First-principles data

MgPb4SnS6 (P2/m), (110) surface, 10.8 Å film by DFT (PBE) -> mean nearest-neighbour (NN) spacing 2.692 Å, vertical distance between the film's topmost and bottommost nuclei 9.218 Å, shortest interatomic distance 2.512 Å
Si2SnGe (P4/mmm), (110) surface, 13.6 Å film by DFT (PBE) -> mean nearest-neighbour (NN) spacing 2.649 Å, vertical distance between the film's topmost and bottommost nuclei 11.57 Å, shortest interatomic distance 2.535 Å
CoP₂(001) surface (P2₁/c, no. 14), 10.2 Å thick layer by DFT (PBE) -> mean nearest-neighbour (NN) spacing 2.174 Å, vertical distance between the film's topmost and bottommost nuclei 8.204 Å, shortest interatomic distance 2.136 Å
CrN(11-20) surface (P-6m2, no. 187), 6.7 Å thick layer by DFT (PBE) -> mean nearest-neighbour (NN) spacing 1.954 Å, vertical distance between the film's topmost and bottommost nuclei 5.293 Å, shortest interatomic distance 1.886 Å
Ni₂LaSi(11-20) surface (R-3m, no. 166), 4.0 Å thick layer by r2SCAN meta-GGA -> mean nearest-neighbour (NN) spacing 2.404 Å, vertical distance between the film's topmost and bottommost nuclei 1.958 Å, shortest interatomic distance 2.230 Å
Te-I(0001) surface, 5.9 Å thick layer by DFT (PBEsol) -> mean nearest-neighbour (NN) spacing 3.022 Å, vertical distance between the film's topmost and bottommost nuclei 3.452 Å, shortest interatomic distance 3.022 Å
FeCo, (010) film, ≈10-Å-thick layer, film plane {110} in the underlying cubic frame, outermost Fe exchanged for Mn by DFT (PBE) -> mean nearest-neighbour (NN) spacing 2.420 Å, thickness t measured between outermost atomic centres 8.406 Å, distance from a substituent to the closest unsubstituted atom of the slab 2.463 Å
Co₂Mn(0001) surface (P-3m1, no. 164), 11.8 Å thick layer by DFT-LDA (remark: doubtful) -> mean nearest-neighbour (NN) spacing 2.353 Å, vertical distance between the film's topmost and bottommost nuclei 9.665 Å, shortest interatomic distance 2.336 Å
wurtzite CuCl(11-20) surface, 9.3 Å thick layer by DFT (PBEsol) -> mean nearest-neighbour (NN) spacing 2.247 Å, vertical distance between the film's topmost and bottommost nuclei 7.663 Å, shortest interatomic distance 2.230 Å
VN(11-20) surface (P6₃/mmc, no. 194), 6.9 Å thick layer by DFT (PBE) -> mean nearest-neighbour (NN) spacing 1.959 Å, vertical distance between the film's topmost and bottommost nuclei 5.409 Å, shortest interatomic distance 1.891 Å
PtIrGeSi(010) surface (Pmc2₁, no. 26), 18.2 Å thick layer by DFT (PBEsol) -> mean nearest-neighbour (NN) spacing 2.418 Å, vertical distance between the film's topmost and bottommost nuclei 16.96 Å, shortest interatomic distance 2.308 Å
PtMg₂Si, (10-10) film, slab thickness of about 7 Å, indexed in the ordered cell, Mg atoms nearest the surface replaced with Ag by DFT (PBEsol) -> mean nearest-neighbour (NN) spacing 2.516 Å, thickness t measured between outermost atomic centres 5.817 Å, distance from a substituent to the closest unsubstituted atom of the slab 2.632 Å
GaInSeTe (Cm, no. 8), sheet, 1-layer slab by PBE+D3(BJ) -> mean nearest-neighbour (NN) spacing 2.595 Å, thickness t measured between outermost atomic centres 5.664 Å, lattice parameter along the a axis 4.043 Å, lattice constant b 7.014 Å
NiCoSi₄(11-20) surface (R-3m, no. 166), 5.7 Å thick layer by DFT (PBEsol) -> mean nearest-neighbour (NN) spacing 2.291 Å, vertical distance between the film's topmost and bottommost nuclei 3.827 Å, shortest interatomic distance 2.274 Å
Ca2Ag7 (Cmcm), (001) surface, 21.4 Å film by DFT (PBE) -> mean nearest-neighbour (NN) spacing 2.909 Å, vertical distance between the film's topmost and bottommost nuclei 19.10 Å, shortest interatomic distance 2.760 Å
InP, (110) film, approx. thickness 8 Å, N instead of the outermost P by DFT (PBEsol) -> mean nearest-neighbour (NN) spacing 2.258 Å, thickness t measured between outermost atomic centres 5.332 Å, distance from a substituent to the closest unsubstituted atom of the slab 2.129 Å
MoWS₄ (Pmma, no. 51), sheet, 1-layer slab by PBE+D3(BJ) -> mean nearest-neighbour (NN) spacing 2.405 Å, thickness t measured between outermost atomic centres 3.145 Å, lattice parameter along the a axis 3.156 Å, lattice constant b 5.467 Å
KCsF₂(110) surface (P4/mmm, no. 123), 8.8 Å thick layer by DFT (PBE) -> mean nearest-neighbour (NN) spacing 2.778 Å, vertical distance between the film's topmost and bottommost nuclei 6.184 Å, shortest interatomic distance 2.624 Å
orthorhombic MgGeN₂(010) surface (Pna2₁, no. 33), 9.9 Å thick layer by DFT (PBEsol) -> mean nearest-neighbour (NN) spacing 1.879 Å, vertical distance between the film's topmost and bottommost nuclei 8.573 Å, shortest interatomic distance 1.748 Å
Ge₂N₂O(010) surface (Cmc2₁, no. 36), 8.8 Å thick layer by DFT (PBE) -> mean nearest-neighbour (NN) spacing 1.786 Å, vertical distance between the film's topmost and bottommost nuclei 7.381 Å, shortest interatomic distance 1.733 Å
Zn₂MgO₃(100) surface (C2/m, no. 12), 4.5 Å thick layer by DFT-LDA -> mean nearest-neighbour (NN) spacing 2.046 Å, vertical distance between the film's topmost and bottommost nuclei 2.948 Å, shortest interatomic distance 2.016 Å
alpha-quartz SiO₂(0001) surface (P3₂21, no. 154), 10.9 Å thick layer by DFT (PBEsol) -> mean nearest-neighbour (NN) spacing 1.599 Å, vertical distance between the film's topmost and bottommost nuclei 10.01 Å, shortest interatomic distance 1.524 Å
SnGeS₂ (P2₁/m, no. 11), sheet, 1-layer slab by rev-vdW-DF2 -> mean nearest-neighbour (NN) spacing 2.500 Å, thickness t measured between outermost atomic centres 8.272 Å, lattice parameter along the a axis 3.867 Å, lattice constant b 4.298 Å
InScN₂, (100) film, ≈10-Å-thick layer, film plane {110} in the underlying cubic frame, outermost Sc exchanged for Al by DFT (PBEsol) -> mean nearest-neighbour (NN) spacing 2.112 Å, thickness t measured between outermost atomic centres 8.158 Å, distance from a substituent to the closest unsubstituted atom of the slab 1.911 Å